DFT results

* amorphous InGaO_x (In/Ga = 1/1), Ga atom (bonded to 5 O; 3.34 Å from the defect) at an O vacancy with one H 2.1 Å away (charge -1; as H on metal; the missing O was bonded to 1 In and 2 Ga; the metals nearest to the vacant site are Ga at 1.4 Å, In at 1.7 Å, Ga at 2.5 Å, Ga at 3.4 Å and Ga at 3.4 Å): DFT (r2SCAN) (remark: not checked against measurements; a learned potential made the glass; the structure isn't a minimum in HSE06; metals trap two of the electrons, and in HSE06 such forms are almost never as stable as charge +1; without the cell's charged background, about 0.2 eV higher per unit of positive charge; with the core hole its sign may differ) Ga 1s binding energy shift in the initial-state approximation, relative to the Ga mean in the pristine film -0.33 eV, initial-state contribution to the Ga 1s binding energy shift, referenced to the same atom with no defect present -0.10 eV
* amorphous InZnO_x (In/Zn = 1/3), O atom (bonded to 4 Zn; 2.65 Å from the defect) at interstitial H (charge -1; as a hydroxyl; nearest metals Zn at 2.5 Å, Zn at 2.6 Å, Zn at 2.7 Å, Zn at 2.7 Å and In at 2.9 Å): DFT (r2SCAN) (remark: not checked against measurements; a learned potential made the glass; it may ionize in a larger cell; metals trap two of the electrons, and in HSE06 such forms are almost never as stable as charge +1; includes a lasting rearrangement of the glass; without the cell's charged background, about 0.2 eV higher per unit of positive charge; with the core hole its sign may differ) O 1s binding energy shift in the initial-state approximation, relative to the O mean in the pristine film -0.47 eV, initial-state contribution to the O 1s binding energy shift, referenced to the same atom with no defect present -0.10 eV
* clean β2(2×4)-reconstructed InAs(001), reaction In(CH3)3(g) → In(CH3)2* + CH3* (dissociative adsorption) at the two atoms of one dimer (bare As and bare As), top dimer, 2.96 nm² surface cell: RPBE//r2SCAN+rVV10 (remark: r2SCAN+rVV10 missed its lab check on barriers; a barrierless path may exist) transition-state energy relative to the adsorbed state 1.08 eV, saddle-point energy relative to the separated reactants 1.21 eV, activation energy of the reverse reaction 1.78 eV, Ea,overall (largest energy increase from any state to a later one) 1.21 eV
* reaction Rh(hfac)(CO)2* → Rh(CO)2* + hfac* on Rh(111) precovered with 2.5 I per nm², 1.57 nm² cell, hfac: hexafluoroacetylacetonate: r2SCAN+rVV10//rev-vdW-DF2 (remark: this method puts whole depositions too far uphill; a ligand is bound by another atom than usual; the slab's lower magnetic state isn't used) ΔE of reaction with adsorbates at infinite separation -0.09 eV
* reaction Al(CH3CH(CH2)CH3)3Cl* + ZrCl3* → Al(CH3CH(CH2)CH3)2Cl* + Zr(CH3CH(CH2)CH3)Cl3* on Al-terminated D023-ZrAl3(110): RPBE//rev-vdW-DF2 ETS − EIS, with the reactants adsorbed separately as the initial state 0.72 eV
* a-InGaZnO (In:Ga:Zn = 1:3:6), metal with a share of the trapped electrons at interstitial H (charge -1; with two electrons trapped on metals): r2SCAN ΔSCF (remark: not checked against measurements; a learned potential made the glass; some sites may ionize in a larger cell; most sites include a lasting rearrangement of the glass; most sites are probably less stable than at charge +1) 1σ width of the In 3d core-level shift (CLS) distribution for the 17 sites where that species is In 0.27 eV, 1σ width of the Zn 2p core-level shift (CLS) distribution for the 29 sites where that species is Zn 0.32 eV
* BN (F-43m), vacancy–H complex (V_N–H_i), charge +1, nearly C3v symmetry, local vibrational mode: the only one, mainly a stretch of B-H: PBEsol at r2SCAN's lattice harmonic wavenumber 2072 cm^-1
* La/Ta co-substituted Pca2₁ Hf0.5Zr0.5O2 (La on 6.25% of cation sites, Ta on 6.25% of cation sites), (001) film, 0% biaxial strain, Hf14Zr14La2Ta2O64 SQS cell, homogeneous polarization switching via the tetragonal phase: HSE06 on r2SCAN+rVV10 geometries theoretical energy gap (at the transition state) 5.5 eV
* *HfNI2 → *HfNI + *I on the Hf/N-terminated HfN(100) facet: RPBE//rev-vdW-DF2 energy barrier for the surface reaction from the adsorbed initial state 0.73 eV
* Pt(CO) adsorbed on Si-terminated PtSi(011) (axes b < a < c) precovered with 12.7 Pt per nm², supercell area of 1.58 nm²: optB88-vdW//rev-vdW-DF2 (remark: the same calculation in rev-vdW-DF2 missed its lab check on clean surfaces; the surface itself rearranges; the layer rearranges into a lower form than its reference; the layer is metastable) formation energy (reference phases: Pt(s), CH4(g), H2O(g), H2(g)) 1.01 eV, ΔE_ads relative to the clean surface (positive = weaker adsorption) -0.11 eV
* hydroxylated beta-Ga2O3 (010) surface with 5.8 terminal and 5.8 bridging OH groups per square nanometre, reaction OH* + MeOH → OMe* + H2O (surface group's replacement), 1.37 nm² supercell: r2SCAN+rVV10 (remark: not checked against measurements) E_ads before reaction (negative = bound) -1.04 eV, reaction energy ΔE, separated reactants → separated products 0.00 eV, E_rxn with the gaseous product still adsorbed, relative to the separated reactants -0.64 eV, desorption energy of the gaseous product 0.64 eV
* aqueous conversion of [In(C2HO4)(H2O)5]²⁺ (octahedral, singlet, ligand bound by 1 carboxyl O, protonated at carboxyl O) to [In(C2HO4)(H2O)6]²⁺ (pentagonal bipyramidal, singlet, ligand bound by 1 carboxyl O, protonated at carboxyl O), balanced by liquid water; ligand, in any protonation state: oxalate: ωB97M-V/SMD//B3LYP-D4 with no outer waters (remark: not checked against measurements) standard Gibbs energy change at 25 °C 17.6 kJ mol⁻¹